- a-SiO2 surface at a coverage of 4.1 OH/nm², band of the Si-O stretch of OH bonded to Hf and Si (one mode per cell) at the reacting site before the step O-H* + O-Hf(OMe)3* → (O)2Hf(OMe)2* + MeOH (earlier: Hf(OMe)4 monomer binds at O-H and loses OMe as MeOH), cell covering 1.5 square nanometres: PBEsol (remark: such values missed their lab check in r2SCAN+rVV10; one small patch, and a learned potential made the glass) harmonic wavenumber 847 cm-1